Calculated properties

r²SCAN+D3(BJ)-ATM gives neutral Cu at an interstitial site (Cu$_{\mathrm{i}}$) in rhombohedral IrLiNa$_2$Cl$_6$ (R3) (periodic cell with 40 atoms) a total spin magnetic moment of the cell of 1 Bohr magnetons and a largest local magnetic moment (spin contribution) of 0.223 Bohr magnetons.

DFT-LDA predicts that a Ti substitutional on Ga (Ti$_{\mathrm{Ga}}$) in 2H β-GaSe (1 out of 16) has a total spin magnetic moment of the cell of 1 Bohr magnetons and a largest local magnetic moment (spin contribution) of 0.620 Bohr magnetons.

r2SCAN meta-GGA gives a neutral Rb vacancy in RbNaO (P4/nmm) (24-atom cell) a total spin magnetic moment of the cell of 1 Bohr magnetons and a largest local magnetic moment (spin contribution) of 0.155 Bohr magnetons.

HSE06 hybrid DFT predicts that a neutral Cr-site vacancy (V$_{\mathrm{Cr}}$) (site 2 of 2) in tetragonal NbTi$_2$Cr$_2$N$_5$ (I4mm) (periodic cell with 50 atoms) (remark: not the ground state; doubtful) has a total spin magnetic moment of the cell of 25.55 Bohr magnetons.